Computed values

| Compound | Case | Method | Remark | Result |
|---|---|---|---|---|
| polar orthorhombic (Pca21) ZrO2 with Ge on 6.25% of the cation sites | (111) film, -2% biaxial strain, one Zr30Ge2O64 SQS | r2SCAN+rVV10 | - | average effective coordination number of Ge 5.4; mean bond length around Ge 1.894 Å; average effective coordination number of Zr 6.5; mean bond length around Zr 2.122 Å; average effective coordination number of O 3.2; mean bond length around O 2.102 Å |
| coherent rutile TiO2/GeO2 multilayer with periodic (001) stacking | 1 and 1 cation planes in turn, stress-free, space group Cmmm | r2SCAN+rVV10 | not checked against measurements | effective CN of Ge atoms 6; maximum displacement d_max of Ge from its ideal site 0.00 Å; maximum displacement d_max of O from its ideal site 0.03 Å |
| monoclinic Hf0.5Zr0.5O2 (P21/c) alloyed with Ge at 6.25% of the metal sites | in-plane cell vectors of the polar phase's (111) plane scaled by 0% biaxial strain, own orientation of lowest energy, one special quasi-random Hf15Zr15Ge2O64 cell | r2SCAN+rVV10 | the monoclinic phase is strongly distorted | average effective coordination number of Ge 5.5; mean bond length around Ge 1.921 Å; average effective coordination number of Hf 6.2; mean bond length around Hf 2.117 Å; average effective coordination number of Zr 6.1; mean bond length around Zr 2.120 Å |
| polar orthorhombic (Pca21) ZrO2 with Ge on 6.25% of the cation sites | fully relaxed Zr30Ge2O64 supercell, one special quasi-random structure | r2SCAN+rVV10 | - | average effective coordination number of Ge 5.4; mean bond length around Ge 1.911 Å; average effective coordination number of Zr 6.5; mean bond length around Zr 2.135 Å; average effective coordination number of O 3.2; mean bond length around O 2.115 Å |
| monoclinic Hf0.5Zr0.5O2 of space group P21/c doped with Gd (12.5% of cation sites) and Ge (6.25% of cation sites), compensated by vacancies on 3.12% of O sites | fully relaxed Hf13Zr13Gd4Ge2O62 supercell, one special quasi-random structure | r2SCAN+rVV10 | - | average effective coordination number of Ge 5.3; mean bond length around Ge 1.892 Å; average effective coordination number of O 3.2; mean bond length around O 2.113 Å |
| Ge-doped orthorhombic Pbcn HfO2 with 18.8% of cation sites doped | fully relaxed Hf26Ge6O64 supercell, one special quasi-random structure | r2SCAN+rVV10 | - | average effective coordination number of Ge 5.8; mean bond length around Ge 1.921 Å; average effective coordination number of Hf 5.8; mean bond length around Hf 2.074 Å; average effective coordination number of O 2.8; mean bond length around O 2.035 Å |
| o-ZrO2 (Pca21) with Ge on 12.5% of cation sites in a clustered arrangement | fully relaxed Zr28Ge4O64 supercell | r2SCAN+rVV10 | - | average effective coordination number of Ge 5.8; mean bond length around Ge 1.922 Å; average effective coordination number of Zr 6.4; mean bond length around Zr 2.130 Å; average effective coordination number of O 3.1; mean bond length around O 2.095 Å |
| a (101) superlattice of rutile TiO2 and GeO2 | 2 and 1 cation planes in turn, stress-free, space group P21/c | r2SCAN+rVV10 | not checked against measurements | effective CN of Ge atoms 6; maximum displacement d_max of Ge from its ideal site 0.00 Å; maximum displacement d_max of O from its ideal site 0.06 Å |
| germanium-doped monoclinic Hf0.5Zr0.5O2, S.G. P21/c, 3.12% cation-site doping, 3.12% of O sites vacant and uncompensated | fully relaxed Zr16Hf15GeO62 supercell, one special quasi-random structure | r2SCAN+rVV10 | - | average effective coordination number of Ge 1.0; mean bond length around Ge 1.907 Å; average effective coordination number of Hf 6.6; mean bond length around Hf 2.123 Å; average effective coordination number of Zr 6.5; mean bond length around Zr 2.135 Å |
| Ge-doped antipolar o-Hf0.5Zr0.5O2 (Pbca) with Ge on 6.25% of cation sites and 3.12% of O sites vacant without charge compensation | fully relaxed Hf15Zr15Ge2O62 supercell, one special quasi-random structure | r2SCAN+rVV10 | - | average effective coordination number of Ge 3.2; mean bond length around Ge 2.005 Å; average effective coordination number of Hf 6.7; mean bond length around Hf 2.125 Å; average effective coordination number of Zr 6.7; mean bond length around Zr 2.145 Å |
| polar orthorhombic (Pca21) Hf0.5Zr0.5O2 with Ge on 9.38% of the cation sites | fully relaxed Zr15Hf14Ge3O64 supercell, one special quasi-random structure | r2SCAN+rVV10 | - | average effective coordination number of Ge 5.5; mean bond length around Ge 1.909 Å; average effective coordination number of Hf 6.4; mean bond length around Hf 2.115 Å; average effective coordination number of Zr 6.4; mean bond length around Zr 2.133 Å |
| polar orthorhombic (Pca21) ZrO2 with Ge on 3.12% of the cation sites | fully relaxed Zr31GeO64 supercell, one special quasi-random structure | r2SCAN+rVV10 | - | average effective coordination number of Ge 5.6; mean bond length around Ge 1.926 Å; average effective coordination number of Zr 6.6; mean bond length around Zr 2.142 Å; average effective coordination number of O 3.3; mean bond length around O 2.131 Å |
| coherent rutile TiO2/GeO2 multilayer with periodic (001) stacking | 1 and 3 cation planes in turn, stress-free, space group Cmmm | r2SCAN+rVV10 | not checked against measurements | effective CN of Ge atoms 6; maximum displacement d_max of Ge from its ideal site 0.01 Å; maximum displacement d_max of O from its ideal site 0.04 Å |